DFT results

| Compound | Space group | Functional | Result | experiment |
|---|---|---|---|---|
| K2Ga2Te3 | C2/m | r²SCAN+rVV10 | mass density 4.22 g/cm3; formation energy with respect to competing phases -22 meV per atom; cohesive energy per atom 3.05 eV/atom | - |
| monoclinic NaVSiO5 | Cc | r2SCAN | mass density 3.38 g/cm3; formation energy with respect to competing phases 62 meV per atom; cohesive energy per atom 5.71 eV/atom | - |
| Ti7Pt2B10 | Cmmm | PBE | mass density 7.23 g/cm3; formation energy with respect to competing phases 35 meV per atom; cohesive energy per atom 6.82 eV/atom; DOS at E_F 0.37 per eV per atom | - |
| monoclinic LiCrH2 | C2/m | r2SCAN | mass density 2.95 g/cm3 | - |
| triclinic ScB2CO6 | P1 | r2SCAN | mass density 2.67 g/cm3; formation energy with respect to competing phases 125 meV per atom; cohesive energy per atom 6.57 eV/atom | - |
| orthorhombic MnTe2 | Pnnm | r²SCAN+rVV10 | mass density 6.20 g/cm3; formation energy with respect to competing phases 35 meV per atom; cohesive energy per atom 3.20 eV/atom; DOS at E_F 0.22 per eV per atom | MnTe2 (Pa-3): density 6.15 g/cm³ (from lattice constant) |
| Cs2VF7 | P4/nmm | r²SCAN+U | mass density 3.55 g/cm3; formation energy with respect to competing phases 91 meV per atom | - |
| triclinic NaLuSi2O4(OH)4 | P1 | r²SCAN+rVV10 | mass density 4.39 g/cm3; cohesive energy per atom 5.34 eV/atom | - |